Computed values

Hf2W3Re (01-15) surface (R-3m, rhombohedral) by r2SCAN => work function 4.07 eV
K3HgInTeS3 (P21/c, monoclinic) by r2SCAN => volume 31.3 Å³ per atom
Sc2Os (I4/mmm, tetragonal), compare: mixture by LDA => volume in LDA 18.99 Å³ per atom, formation energy in LDA -0.395 eV per atom
BaLaPd4GeSi3 (P4/mmm) by r2SCAN => formation energy -0.81 eV per atom
Ca4MgTe2Se3 (Imm2) by r2SCAN => static permittivity that screens a point charge 14.1
La6Cu5Sb8 (P2221, orthorhombic), elements: metals by r2SCAN => energy of the cheapest swap of two unlike atoms 2.33 eV
Li3Ag14HBr18 (P31m, trigonal) by r2SCAN+D4 => calculated band gap 1.19 eV
Na2Mg5HfTa4Ru4 (P4mm) by r2SCAN => bulk modulus 65 GPa
Zn2ZrO4 (R-3, rhombohedral) by r2SCAN => net magnetic moment 0.00 μB per atom
Rb2BeZnP2 (Pmma) by the study of doping limits (r2SCAN, against HSE06's band edges) => p-type doping limit above the valence-band top -0.55 eV, n-type doping limit below the conduction-band bottom -0.30 eV
Li6Mg5Sb4O16F4 (I-4, tetragonal) by r2SCAN => net magnetic moment 0.00 μB per atom
KW4N6 (P-6m2) by r2SCAN => density 10.21 g/cm³, energy above competing phases 51 meV/atom, cohesive energy 6.10 eV/atom, states at Fermi level 0.24 per eV per atom
Be4TiN4 (P2/c, monoclinic) by r2SCAN => shear modulus 150 GPa, Young's modulus 367 GPa
LiNdSe2 (R-3m, rhombohedral), As_Se center by the study of a defect (r2SCAN+rVV10, against HSE06's band edges, with one trapped carrier's self-interaction removed) => defect's formation energy in mid-gap, under the growth that favours it 1.22 eV
Zr2Be4H3 (Pm) by r2SCAN => volume 9.2 Å³ per atom
Zr24GeO47 (10-1) surface (P1, triclinic) by r2SCAN => surface energy 1.29 J/m²
MnFeCo2 (110) surface (Fm-3m, cubic) by r2SCAN => work function 4.71 eV
Na2Zn2Al7P9 (R3m, rhombohedral) by HSE06 => calculated least direct gap 2.56 eV
Zr3Co11Cd2B2 (R-3m, rhombohedral) by r2SCAN => shear modulus 48 GPa, Young's modulus 132 GPa
K2HgSnS4 (I-42m, tetragonal), compare: mixture by RPBE => band gap in RPBE 1.93 eV
Sr3Mg4ON4 (P2/m) by r2SCAN => density 4.05 g/cm³, energy above competing phases 35 meV/atom, cohesive energy 4.04 eV/atom
ordered Mg0.75Cd0.25Te (010) surface (Pmn21, orthorhombic), against: water by band alignment (HSE06, as a correction to r2SCAN+rVV10) (remark: about 0.4 eV less on a face of like energy) => margin for making oxygen at pH 7 by HSE06 1.03 eV
Ni3Al2Si3 (Pmmn, orthorhombic) by r2SCAN => formation energy -0.52 eV per atom
MoOsC (Pnnm, orthorhombic) by r2SCAN => bulk modulus 373 GPa
W2Re5CN2 (P-6m2, hexagonal) by r2SCAN => volume 12.0 Å³ per atom
diaspore-type GaO(OH) by vdW-DF3-opt2 => net magnetic moment 0.00 μB per atom
MgCdPN3 (Pna21, orthorhombic) by r2SCAN => bulk modulus 161 GPa
Ba2Pd3PtTl2In2 (100) surface (Pm, monoclinic) by RPBE (remark: on the PdIn side of (100), C next to Pt, O to Ba) => barrier to splitting gaseous CO2 in RPBE 0.050 eV, transition-state energy for splitting CO2 in RPBE 0.05 eV
Pb2Zr2O7 (Fd-3m, cubic) by r2SCAN => net magnetic moment 0.00 μB per atom
CoHf29N40 (C2/m, monoclinic) by r2SCAN => calculated band gap 0.23 eV
Ge2Si17 (Imma, orthorhombic) by HSE06 => calculated least direct gap 0.86 eV, calculated band gap with spin-orbit coupling 0.82 eV, density 2.67 g/cm³, energy above competing phases 5 meV/atom
(CO2)(SO2F2) (Cmm2, orthorhombic) by HSE06 => calculated band gap 7.31 eV